Calculated properties

Compound, Case, Functional, Bader charge of Ir (ground state) [e], "Bader charge of Ir (with the core hole, counting its charge) [e]"
clean Ir(111), "surface Ir atom (bonded to 9 Ir, and to O of the adsorbate; 0.1 Å above the adsorbate-free surface's top heavy atom) beside intact adsorbed EtCOOH, adsorption density 0.98 nm⁻²", r²SCAN on r²SCAN+rVV10 geometries, 0.15, -0.01